{"formula": "cyclo[C(CHC)CHCHCHCH]* + * → cyclo[C(CC)CHCHCHCH]* + H* over Mo(110)", "xc": "rev-vdW-DF2", "remark": "not checked against measurements", "reaction energy with each species adsorbed separately [eV]": -0.19}
{"formula": "Si-N bond scission by aqueous HF in Si(NH2)(OH)2-N(SiH3)2 (a model cluster for Si3N4)", "case": "microsolvated by 3 extra waters, 1 mol/L etchant, associative route", "xc": "ωB97M-V/SMD//B3LYP-D4", "remark": "this method missed its lab check", "Gibbs free energy of the reactant complex relative to the separated reactants at 25 °C [kJ mol⁻¹]": 1.9, "free energy of the Si–F bond-forming transition state TS1 relative to the isolated reactants at 25 °C [kJ mol⁻¹]": 22.0, "ΔG(INT1, adduct) at 25 °C relative to separated reactants [kJ mol⁻¹]": -32.2, "G_rel of intermediate 2 (adduct, 25 °C, reference: reactants at infinite separation) [kJ mol⁻¹]": 43.8, "Gibbs energy ΔG at 25 °C of the third intermediate (an adduct) referenced to infinitely separated reactants [kJ mol⁻¹]": 20.1, "G(TS4) − G(separated reactants) for Si-N cleavage at 25 °C [kJ mol⁻¹]": 20.1}
{"formula": "ferroelectric orthorhombic hafnium oxide", "case": "fluorine dopant on an oxygen site (F_{O}), charge 0, spin 1/2, on the O site with 3 Hf at a mean 2.10 Å, about C1 symmetry, nucleus: O with 4 Hf at 2.12 to 2.21 Å, 2.14 Å from the atom with the most spin", "xc": "DFT-HSE06", "remark": "this charge is never the stable one; the electron may be partly the host's own", "¹⁷O isotropic hyperfine coupling constant [MHz]": -9.69, "anisotropic part b of the ¹⁷O hyperfine interaction (A∥ = a_iso + 2b) [MHz]": -7.33, "¹⁷O CQ [MHz]": 0.81, "electric field gradient asymmetry parameter": 0.89, "∫(ρ↑ − ρ↓) dV over the atom's Voronoi cell [electrons]": 0.095, "atomic s spin population ρs (PAW sphere) [electrons]": 0.001}
{"formula": "hydroxylated β-Ga2O3(010) with 5.8 terminal and 5.8 bridging OH/nm²", "case": "reaction O-H* + GaMe3 → O-GaMe2* + CH4 (first ligand exchange), 1.37 nm² supercell", "xc": "transition-state theory on rev-vdW-DF2//r2SCAN+rVV10", "remark": "r2SCAN+rVV10 missed its lab check on barriers", "log₁₀ of the rate of crossing the barrier from the gas, per free site, in s⁻¹, at p = 1 Torr and T = 100 °C": 1.5, "log₁₀ of the rate of crossing the barrier from the gas, per free site, in s⁻¹, at p = 1 Torr and T = 200 °C": 1.0, "log₁₀ of the rate of crossing the barrier from the gas, per free site, in s⁻¹, at p = 1 Torr and T = 300 °C": 0.8, "log₁₀ of the rate of crossing the barrier from the gas, per free site, in s⁻¹, at p = 1 Torr and T = 400 °C": 0.7, "log₁₀ of the first-order rate constant for reaction from the adsorbed state, in s⁻¹, at 100 °C": 4.3, "log₁₀ of the first-order rate constant for reaction from the adsorbed state, in s⁻¹, at 200 °C": 6.2}
{"formula": "gas-phase reaction TiI4 + H2S → TiI3(SH) + HI", "xc": "PBE0-D3(BJ)", "size of the imaginary frequency along the reaction coordinate at the transition state [cm-1]": 262, "breaking S-H bond length in the transition state [Å]": 1.746, "breaking Ti-I bond length in the transition state [Å]": 3.271, "internuclear distance of the partially formed I-H bond in the activated complex [Å]": 1.803, "internuclear distance of the partially formed Ti-S bond in the activated complex [Å]": 2.404}
{"formula": "conversion of H2O and Si(OH)(AsH2)(SiH3)2 to Si(OH)2(AsH2)(SiH3) and SiH4 in an aqueous medium", "case": "1 M undissociated species in pure water, implicit solvent only", "xc": "ωB97M-V/C-PCM//B3LYP-D4", "remark": "checked against only a few measurements", "ΔG at 25 °C [kJ mol⁻¹]": -110.7}
{"formula": "amorphous In-Zn oxide (In:Zn = 1:3)", "case": "O atom (bonded to 1 In and 4 Zn at 1.99 to 2.31 Å), defect-free, quenched sample 3", "xc": "r2SCAN with semicore states", "remark": "such values missed their lab check; a learned potential made the glass", "¹⁷O quadrupole coupling constant (C_Q) [MHz]": -1.20}
{"formula": "reaction [Cu(H2O)4]⁺ + CH3O3S⁻ ⇌ [Cu(CH3O3S)(H2O)3] + H2O in water", "case": "ligand, in any protonation state: methanesulfonate", "xc": "DLPNO-CCSD(T)/CBS//B3LYP-D4 plus ωB97M-V/SMD solvation with no outer waters", "remark": "the same calculation in ωB97M-V/SMD missed its lab check; the method's mean absolute error on like measurements is 9.5 log units", "log10 of the complex formation constant at 25 °C": 0.3}
{"formula": "amorphous InGaZnO4", "case": "Zn atom (bonded to 5 O at 1.92 to 2.44 Å), defect-free, quenched sample 7", "xc": "r2SCAN with semicore states", "remark": "such values missed their lab check; a learned potential made the glass", "⁶⁷Zn quadrupolar coupling constant C_Q [MHz]": -28.3}
{"formula": "a-Al2O3 (7.2 OH/nm²)", "case": "Hf(NO3)4 adsorbed, surface cell area 1.11 nm²", "xc": "transition-state theory on ωB97M-V//r2SCAN+rVV10", "remark": "not checked against measurements; includes a surface proton's move; one patch of a glass that a learned potential made; the slab has a lower form", "molecular desorption activation energy from the local Arrhenius slope at 250 °C [eV]": 2.23, "log10 of the rate coefficient for molecular desorption in s⁻¹ at 150 °C": -6.7, "log10 of the rate coefficient for molecular desorption in s⁻¹ at 250 °C": -1.6, "log10 of the rate coefficient for molecular desorption in s⁻¹ at 350 °C": 1.8, "log10 of the rate coefficient for molecular desorption in s⁻¹ at 450 °C": 4.3}
{"formula": "orthorhombic nickel monosilicide", "sg": "#62", "case": "niobium dopant on a nickel site (Nb_{Ni})", "xc": "DFT-r2SCAN", "remark": "not checked against measurements", "relaxation volume [Å3]": 12.3, "rate of change of formation energy with (001) in-plane biaxial tensile strain [meV/%]": -102, "slope of defect formation energy vs. axial tensile strain, uniaxial stress in the [100] direction [meV/%]": -67}
{"formula": "clean (111) surface of iridium", "case": "C atom (in C8H13Pt; bonded to 3 C) of the adsorbed product of the step Pt(MeCp)Me3 → Pt(MeCp)Me2* + Me*, surface coverage 0.98 nm⁻²", "xc": "PBEsol ΔSCF on r2SCAN+rVV10 geometries", "remark": "its lab check passed, but had no case like this; the product may have lower forms", "C 1s BE (vs. EF, one-point calibration to experiment) [eV]": 283.65}
{"formula": "silicon-doped zinc blende AlN, 12.5% of cation sites, with vacancy compensation on 4.17% of cation sites", "case": "unstressed, disorder represented by a single Al40Si6N48 quasirandom cell", "xc": "DFT (LDA)", "remark": "not checked against measurements", "E − Ewz [meV per formula unit]": 47.8}
{"formula": "wurtzite AlN with 8.33% In on the cation sublattice", "case": "(0001) film, equibiaxial strain -2%, one SQS realization, cell contents Al44In4N48", "xc": "r2SCAN+rVV10", "remark": "not checked against measurements", "a-axis length [Å]": 3.076, "lattice parameter c [Å]": 5.092}
{"formula": "W substituting for Pt in free-standing monolayer 1T-PtSe2", "xc": "r2SCAN+rVV10", "remark": "a lower bound, as the guest's own compounds aren't counted; not checked against measurements", "formation energy of the neutral defect under Pt-rich conditions, with μ_W referenced to bcc W [eV]": 1.29, "formation energy of the neutral defect under Se-rich conditions, with μ_W referenced to bcc W [eV]": 0.23}
{"formula": "adsorbed layer of N atoms on Si-terminated NbSi2(10-12)", "case": "supercell area of 1.53 nm²", "xc": "rev-vdW-DF2", "remark": "not checked against measurements; the surface itself rearranges; lies above a mixture of thinner and denser layers in rev-vdW-DF2", "average formation energy per adsorbate with respect to N2 gas, 7.8 adsorbates/nm² [eV]": -0.91, "average formation energy per adsorbate with respect to N2 gas, 9.8 adsorbates/nm² [eV]": -0.86}